r2SCAN+rVV10 predicts that a CuInP2S6-type monolayer of CuGaP2Se6 at the transition state of uniform reversal with its dipole like the polar form's (the polar form is taken with its dipole pointing up, in an applied vertical field D/ε0, positive upward, atoms held fixed) (remark: not checked against measurements) has an energy relative to its polar form at -2 V/nm of 75.98 meV per 10-atom cell, an energy relative to its polar form at -1 V/nm of 82.67 meV per 10-atom cell, an energy relative to its polar form at -0.4 V/nm of 86.74 meV per 10-atom cell, an energy relative to its polar form at 0 V/nm of 89.49 meV per 10-atom cell, an energy relative to its polar form at 0.4 V/nm of 92.26 meV per 10-atom cell and an energy relative to its polar form at 1 V/nm of 96.46 meV per 10-atom cell.